monoclinic Ni$_3$PtSiGe$_3$ (Pm), +3% shear deformation between [100] and [010] by PBE → electronic DOS in a window of about ±0.2 eV centered on the Fermi energy 0.354 states/eV per atom, strain energy 3.719 meV/atom, shearing stress (τ) 2.802 GPa
rhombohedral Pb$_4$SnSe$_5$ (lead tin selenide) (R$\bar{3}$m), -1% (0001) biaxial strain by PBEsol → cell length a 4.250 Å, c-axis lattice parameter 53.18 Å, volumetric mass density 8.040 g/cm^3, mean nearest-neighbour distance 3.019 Å, minimum distance from Se to its nearest neighbors 2.977 Å, maximum distance from Se to its first-shell neighbors 3.045 Å
rhombohedral SiSn (R$\bar{3}$m) by PBEsol (remark: without LO-TO splitting) → ω$_{max}$(Γ) 446 cm⁻¹
cubic GeSiO$_4$ (F$\bar{4}$3m) by HSE06 → calculated band gap E$_g$ 6.23 eV
CuAl3 (P4/mmm) by r2SCAN → ΔH$_f$ -0.10 eV per atom
trigonal MoTaSSe$_3$ (P3m1), +0.5% (0001) biaxial strain by PBE+D3(BJ) → cell volume per atom 20.1 Å³ per atom
cubic Fe$_3$AlSi (iron aluminum silicide) (Pm$\bar{3}$m) by r2SCAN (remark: doubtful) → electronic DOS in a window of about ±0.2 eV centered on the Fermi energy 0.443 states/eV per atom, spin polarisation near the Fermi level -31.14 %
La4B2N5 (C2/m) by PBE → electronic DOS in a window of about ±0.4 eV centered on the Fermi energy 0.141 states/eV per atom
rhombohedral Sc$_2$CO (R$\bar{3}$m) by LAK (remark: doubtful: it includes the strain energy of another functional's geometry) → ΔH$_f$ -2.11 eV per atom
hercynite (iron aluminate), -2% uniaxial deformation along [110] by MACE-MPA-0 (machine-learned potential) → strain energy 2.525 meV/atom, uniaxial stress (tension positive) -4.090 GPa
trigonal BAl$_3$N$_4$ (P3m1) by HSE06 → calculated band gap E$_g$ 5.52 eV
monoclinic Pb$_5$SnSe$_6$ (lead tin selenide) (P2/m), +1.6% (010) biaxial strain by PBEsol → calculated band gap E$_g$ 0.00 eV
ZnTiO3 (R-3), on the lattice of CdTiO3 by HSEsol → calculated minimum direct band gap 4.685 eV [observed: unstrained ZnTiO3 (R-3): band gap = 3.1 eV]
tetragonal LuNi$_2$Si$_2$ (lutetium nickel silicide) (I4/mmm) by PBEsol → electronic DOS in a window of about ±0.2 eV centered on the Fermi energy 0.619 states/eV per atom
rock-salt LiCl (Fm-3m) by r2SCAN+rVV10 → calculated band gap E$_g$ 7.35 eV [observed: band gap = 9.4 eV (rock salt, mostly low-temperature values)]
Co3Pd (Imm2), -2.4% biaxial strain in the (010) plane by MEAM (force field) → strain energy 23.01 meV/atom, average in-plane normal stress (+ tensile, − compressive) -13.29 GPa
TaVN2 (P-6m2), +2% biaxial strain in the (0001) plane, other dimensions held by PBEsol (remark: without LO-TO splitting) → ω$_{max}$(Γ) 618 cm⁻¹
tetragonal barium manganese arsenide (I4/mmm), ↑↓↑↓ spin stacking of (100) planes by PBE → magnetization M 0.00 Bohr magnetons per atom
tetragonal Mg$_4$InNbO$_8$ (magnesium indium niobium oxide) (I$\bar{4}$) by SevenNet-l3i5 (machine-learned potential) → Hill shear modulus 28.73 GPa, Young's modulus E in the Hill approximation 77.07 GPa, second-order elastic constant C$_{11}$ 104.1 GPa, second-order elastic constant C$_{12}$ 69.56 GPa, second-order elastic constant C$_{13}$ 69.60 GPa, second-order elastic constant C$_{33}$ 102.7 GPa
trigonal MoHfCN (P3m1), -1.5% (0001) biaxial strain by PBE → electronic DOS in a window of about ±0.2 eV centered on the Fermi energy 0.324 states/eV per atom, average v$_F$ 3.979 10⁵ m/s
monoclinic Y$_2$ScInN$_4$ (yttrium scandium indium nitride) (Cm), -2% (001) biaxial strain by PBEsol → maximum distance from In to its first-shell neighbors 2.661 Å, lattice strain perpendicular to the (001) planes 1.637 %
trigonal Al$_2$Ti$_4$CN (P$\bar{3}$m1), with the lattice vectors of Zr$_4$Al$_2$CN by SCAN → electronic DOS in a window of about ±0.2 eV centered on the Fermi energy 0.463 states/eV per atom
MgZn2-type Cd$_2$Ca by PBE → cell volume per atom 25.7 Å³ per atom
SnSSe, 2D sheet, with the lattice vectors of WSSe by MACE-MPA-0 (machine-learned potential) → lowest zone-center optical phonon frequency (negative if imaginary) 21.20 cm⁻¹